compound, symmetry, system, functional, result
orthorhombic ordered Cu2Al0.5Ga0.5, "Pmc21, No. 26", keeping the Au4AlGa lattice, HSE06, density of states within about 0.4 eV of the Fermi energy 0.250 states/eV per atom
tetragonal TiTa3Nb2Ru6, "P4mm, No. 99", -, PBEsol, E_form -0.34 eV atom⁻¹